Computed values

According to ωB97M-V//ωB97X-D3(BJ), gas-phase Mo(C2H4)⁺ production via e⁻ + Mo(C2H4)(CO) → Mo(C2H4)⁺ + CO + 2e⁻ (remark: not checked against measurements; a ground state's spin is unsure) has a 0 K thermochemical limit for the reaction of 7.34 eV.
According to B2GP-PLYP-D3(BJ)//ωB97X-D3(BJ), S⁺ fragment ion production via e⁻ + OsS2 → OsS + S⁺ + 2e⁻ in the gas phase (remark: not checked against measurements) has a 0 K thermochemical limit for the reaction of 15.43 eV.
According to PBE0-D3(BJ)//ωB97X-D3(BJ), the gas-phase ion-pair formation e⁻ + Mo(NtBu)(OH)2 → Mo(OH)2⁻ + NtBu⁺ (rearranged) + e⁻ (remark: not checked against measurements; a ground state's spin is unsure) has a 0 K thermochemical limit for the reaction of 9.86 eV.
At the r2SCAN-D4//ωB97X-D3(BJ) level, ion-pair production in the gas phase (e + Si(O)H2 → SiH2⁺ + O⁻ + e) (remark: not checked against measurements) shows a 0 K thermochemical limit for the reaction of 13.82 eV.
According to B2GP-PLYP-D3(BJ)//ωB97X-D3(BJ), the gas-phase dissociative ionization e⁻ + c-C4HF7 → C4HF6 (SMILES F[C]1C(F)C(F)(F)C1(F)F) + F⁺ + 2 e⁻ (parent molecule: heptafluorocyclobutane) (remark: this method's mean absolute error is over its lab check's limit) has a 0 K thermochemical limit for the reaction of 22.19 eV.
According to PBE0-D3(BJ)//ωB97X-D3(BJ), the gas-phase dissociative electron attachment e⁻ + MgHCl → MgCl⁻ + H (remark: not checked against measurements) has a 0 K thermochemical limit for the reaction of 1.25 eV.
At the PBE0-D3(BJ)//ωB97X-D3(BJ) level, the gas-phase dissociative ionization e⁻ + AlH2(OtBu) → AlH2⁺ + OtBu + 2 e⁻ (remark: not checked against measurements) shows a 0 K thermochemical limit for the reaction of 11.95 eV.
According to ωB97M-V//ωB97X-D3(BJ), the gas-phase ion-pair formation e⁻ + Ge(iPr)Cl3 → GeCl3⁻ + iPr⁺ + e⁻ (remark: not checked against measurements) has a 0 K thermochemical limit for the reaction of 6.51 eV.